Simulation summary

Compound, Case, Functional, Remark, Result
(325̄3) twin grain boundary in WC-structured TaN, -, LAK + Landauer transport, "the same calculation in r2SCAN missed its lab check on pure metals' clean boundaries; a lower structure may exist; sensitive to the cell, as the crystal has few channels", specific resistance 41.0 fΩ m²; mean electron reflectance 52.1 %; G/A (Landauer) 0.01271 ×10¹⁵ S/m²
amorphous Ga-Zn-O with Ga:Zn = 2:1, "Zn atom (bonded to 4 O at 1.86 to 2.10 Å), pristine, quenched model 3", LAK on r2SCAN geometries, such values missed their lab check; a learned potential made the glass, C_Q(⁶⁷Zn) -30.2 MHz